Calculated properties

NiSn(BO3)2 (R-3) by r2SCAN+U shifted to the HSE06 gap -> index of refraction at 589 nm for light polarized perpendicular to the c-axis 1.88, n_c(589 nm) 1.79
TiO(SO4) (C2/c) by DFT-r2SCAN -> second-order elastic constant C11 148 GPa, second-order elastic constant C12 59.8 GPa, second-order elastic constant C13 38.6 GPa, second-order elastic constant C22 171 GPa, second-order elastic constant C23 53.1 GPa, second-order elastic constant C33 141 GPa